1. transition state for S diffusion into Si-terminated TaSi₂(101̄2), between the most stable absorbed states of S at depths ≤ 2.15 Å and 2.15–4.3 Å, at 1.0 atoms/nm²: rev-vdW-DF2 (remark: the saddle leads to a state with a displaced host atom) frozen-host vibration frequency of the sulfur atom for the softer of its two modes transverse to the path 310 cm-1, S vib. freq. (fixed host, higher of 2 modes ⊥ to path) 471 cm-1
2. transition state for S diffusion into Si-terminated ZrSi₂(021), axes c < a < b, 1.6 S atoms/nm², between its most stable site on the surface and that up to 2.58 Å deep: rev-vdW-DF2 frozen-host vibration frequency of the sulfur atom for the softer of its two modes transverse to the path 241 cm-1, S vib. freq. (fixed host, higher of 2 modes ⊥ to path) 386 cm-1
3. sulfur atom adsorbed on the Si termination of Mo₃Si(110), S at its most stable site, 1.5 atoms/nm²: rev-vdW-DF2 lowest of the three vibrational frequencies of S (host atoms fixed) 185 cm-1, S local vibrational mode (LVM) frequency, middle of three, host frozen 206 cm-1, ν_max(S) (highest of 3 modes, fixed host) 349 cm-1
4. the transition state for diffusion of S into the Rh(100) surface, 1.7 S atoms/nm², between its most stable site on the surface and that 2.15 to 4.3 Å deep: rev-vdW-DF2 (remark: the saddle leads to a state with a displaced host atom) frozen-host vibration frequency of the sulfur atom for the softer of its two modes transverse to the path 253 cm-1, S vib. freq. (fixed host, higher of 2 modes ⊥ to path) 304 cm-1